DFT results

Within harmonic transition-state theory on optB88-vdW//rev-vdW-DF2, the reaction Ru(EtCp)(dmpd)* → Ru(dmpd)* + (EtCp)* on Ru(10-15) precovered with 5.9 O per nm² (1.69 nm² cell, dmpd: 2,4-dimethylpentadienyl) (remark: the same calculation in rev-vdW-DF2 missed its lab check on clean surfaces' barriers; the barrier may be far too high, as the path may not begin at the reactant's lowest pose; the layer rearranges into a higher form than its reference, and a lower one may exist; the search may have missed a lower arrangement of the layer; may be too fast, as any rise to the separated fragments isn't counted) is found to have a log10(s<sub>r</sub>) at 300 °C, with s<sub>r</sub> the reactive sticking coefficient without blocking by the layer of 0.0.